DFT results

interfacial Co in the Ir(111)/SiO2(0001) coincidence interface (crystalline SiO2, α-quartz structure, O-terminated), most stable site, solute coverage 1 atom per 0.83 nm², 13:4 coincidence cell, 13.9° rotation, SiO2 strained -0.4% and -0.4% | r²SCAN (remark: an idealized interface, with no sites tried inside the SiO2; the partner has distorted) | d_min(Co-O) at the Co solute 1.77 angstrom | Bader partial charge of the Co impurity atom 1.14 e | Hirshfeld magnetic moment on the Co solute atom 2.16 Bohr magnetons | Voronoi volume VV of solute Co 12.4 Å³